Calculated properties

When a lone Ge ad-atom on Mo(100) is calculated with RPBE (remark: the same calculation in r2SCAN+rVV10 missed its lab check on barriers), the lowest-barrier direction's hop activation energy is 1.500 eV and the activation energy for adatom exchange with a surface atom is 1.762 eV.